beta-Ge3N4(0001) in P63/m, 7.8 Å thick film by GGA-PBE => surface energy 1.93 J/m2
Si2GeN4(010) in P21/m, 4.4 Å thick film by GGA-PBEsol => surface energy 2.74 J/m2
MnFe6(100) in C2/m, 8.7 Å thick film by r²SCAN (remark: doubtful: it includes the strain energy of another functional's geometry) => surface energy 2.60 J/m2
wurtzite HgTe in P63mc, (10-10) surface, 4.0 Å film by PBEsol+D3 => surface energy 0.38 J/m2
LiGa3(111) in Pm-3m, 4.6 Å thick film by vdW-DF-cx (remark: doubtful: it includes the strain energy of another functional's geometry) => surface energy 0.67 J/m2
B2 CoFe(110) in Pm-3m, 6.0 Å thick film by GGA-PBE => surface energy 2.35 J/m2
ordered RuGe0.5Si0.5(100) in P21, 9.6 Å thick film by r²SCAN => surface energy 1.95 J/m2
PtNiGe2(100) in Pmn21, 7.2 Å thick film by GGA-PBEsol => surface energy 1.50 J/m2
VMoN2 in P-3m1, (10-10) surface, 7.2 Å film by PET-OMAD-S (machine-learned potential) => surface energy 2.11 J/m2
ScAl5N6(010) in C2/m, 8.8 Å thick film by rev-vdW-DF2 (remark: doubtful: it includes the strain energy of another functional's geometry) => surface energy 3.59 J/m2
polar orthorhombic ZrO2(100), 10.5 Å thick film by GGA-PBEsol => surface energy 1.40 J/m2; vs experimental value: ZrO2 (monoclinic, P21/c): mean surface energy = 1.9 J/m² (surface enthalpy, derived from experimental data)
Cu3Au-type PtNi3(111), 10.6 Å thick film by GGA-PBEsol (remark: doubtful: it includes the strain energy of another functional's geometry) => surface energy 2.15 J/m2
wurtzite CdO(10-10), 6.2 Å thick film by GGA-PBE (remark: doubtful: it includes the strain energy of another functional's geometry) => surface energy 0.86 J/m2; vs experimental value: CdO (Fm-3m): mean surface energy = 0.5 J/m² (rough surface enthalpy from heat of dissolution of powder, heat of solution calorimetry)
MgZn3S3Se in Cm, (010) surface, 3.9 Å film by PBE+D3 (remark: doubtful: it includes the strain energy of another functional's geometry) => surface energy 0.59 J/m2
SrLaGe4(11-20) in P6/mmm, 8.7 Å thick film by PET-OMat-S (machine-learned potential) => surface energy 0.49 J/m2
HfZrN2 in P-6m2, (11-20) surface, 7.9 Å film by GGA-PBE (remark: doubtful: it includes the strain energy of another functional's geometry) => surface energy 2.58 J/m2